Calculated properties

At the r2SCAN meta-GGA level, TiAu5 (#65) (under 20 GPa pressure) (remark: without LO-TO splitting) shows a top zone-centre optical mode of 251 1/cm.